Computed values

formula; symmetry; system; functional; remark; result
Tl2TeCl4Br2; I4/mmm; -; DFT-HSE06; -; mean atomic volume 32.0 A^3/atom
Sn8GePb7; P-4; -1.6% biaxial strain in the (110) plane; DFT-PBEsol; -; "N(E) within ~0.4 eV of EF 0.200 states/eV per atom; mean in-plane stress (negative in compression) -0.976 GPa"
SrCu3Al2; P6/mmm; -; MS-PBEl; -; N(E) within ~0.2 eV of EF 0.521 states/eV per atom
ordered PbZr0.5Hf0.5O3; P4mm; -; HSEsol; -; theoretical direct band gap 3.622 eV
ordered BeGe0.5Si0.5Bi2; I-4; -; PET-OMat-S (machine-learned potential); -; "isotropic shear modulus μ (Hill approximation) 26.32 GPa; polycrystalline Young's modulus (Hill) 66.16 GPa; single-crystal elastic constant C11 68.34 GPa; single-crystal elastic constant C12 34.39 GPa; single-crystal elastic constant C13 33.07 GPa; single-crystal elastic constant C33 70.07 GPa"
WFeCo4Al2; R-3m; -; MACE-MPA-0 (machine-learned potential); -; min. optical phonon freq. at Γ (imag. as negative) 101.3 cm⁻¹
PdSiS; Pca21; -; MACE-MPA-0 (machine-learned potential); without LO-TO splitting; top zone-centre optical mode 336 cm⁻¹
Hf4CoCu3; Pmm2; -; PET-OMat-S (machine-learned potential); -; bulk modulus B 131 GPa
Zn4TeSSe2; Cm; +2.4% uniaxial strain along [010]; HSE06@PBE; -; theoretical direct band gap 1.865 eV
Hf2Ni3Cu3; R32; -; TPSS; -; N(E) within ~0.2 eV of EF 0.441 states/eV per atom
Sr2Si3O8; C2/m; -; RPA@r2SCAN; -; E_form -3.04 eV per atom
HfNbMo2N4; P-3m1; P-3m1 atomic arrangement with 0% mixed pairs; DFT-PBEsol; -; theoretical energy band gap 0.00 eV
TiTaRe2Mo2; Imm2; P = 20 GPa; DFT-PBEsol; -; N(E) within ~0.2 eV of EF 1.044 states/eV per atom
C6H7FO3; P1; -; DFT-r2SCAN; -; theoretical energy band gap 5.49 eV
Ti5WMn4; P4/mmm; at 8 GPa; DFT-r2SCAN; -; relative volume change -3.786 %
CaPbSeO6; P312; -; DFT-PBEsol; -; "single-crystal elastic constant C33 108.0 GPa; single-crystal elastic constant C44 37.92 GPa; ν_VRH 0.303; longitudinal wave speed cL in a polycrystal 5.165 km s⁻¹; speed of sound (shear waves, polycrystal) 2.746 km s⁻¹; Debye characteristic temperature from elastic data 386.3 K"